According to r²SCAN, a Zn atom (neighbours O at 1.85, 1.89 and 1.90 Å; nearest metal Ga at 2.88 Å; 2.46 Å from the defect) at an O vacancy (charge +2; the missing O was bonded to 1 In, 1 Ga and 1 Zn; nearest metals In at 2.4 Å, Zn at 2.5 Å, Ga at 3.0 Å, Ga at 3.4 Å and Zn at 3.8 Å) in low-density amorphous InGaZnO4 (4.75 g/cm³) (remark: such values missed their lab check; a learned potential made the glass; includes a lasting rearrangement of the glass) has an electric quadrupole interaction constant C_Q(⁶⁷Zn) of 53.5 MHz and a η (EFG) of 0.16.